With an optimally tuned hybrid (PBE-based), we obtain for SbAs$_{3}$Se$_{6}$ [P2$_{1}$/m, monoclinic] a tuned SR EXX fraction of 21.7 % and a Wannier spread Ω of the orbital used for tuning of 3.54 Å².
With r2SCAN+U, we obtain for mcbirneyite (Cu$_{3}$V$_{2}$O$_{8}$) a modulus of elasticity in shear of 34 GPa and an E-modulus of 90 GPa.